Computed values

crystal & symmetry & case & functional & work function [eV] \\
\hline
TiAu2(112) & #139 & - & r2SCAN meta-GGA & 4.0 \\
MgPt3(114) & #139 & - & r2SCAN+rVV10 & 5.0 \\
rock-salt manganese mononitride(100) & - & - & r2SCAN meta-GGA & 3.8 \\
Gd2IrTe(001) & #11 & - & r2SCAN+rVV10 & 4.4 \\
Ir5Si4(110) & #11 & - & r2SCAN meta-GGA & 4.8 \\
AcSn3 & R-3m & (0001) surface & r2SCAN meta-GGA & 3.5 \\
L1₂-ordered Pd3Ag(110) & - & - & r2SCAN meta-GGA & 4.8 \\
RbLa4InSb2Te2(10-17) & #166 & - & r2SCAN+rVV10 & 3.0 \\
Zr3Nb2Ga3C(21-30) & #193 & - & r2SCAN meta-GGA & 4.5 \\
Ti4Mo3Co & R-3m & (11-26) surface & r2SCAN meta-GGA & 3.6 \\
BaSc2RuGe & P4/nmm & (001) surface & r2SCAN meta-GGA & 1.9 \\
L10 PdAu(110) & - & - & r2SCAN meta-GGA & 5.3 \\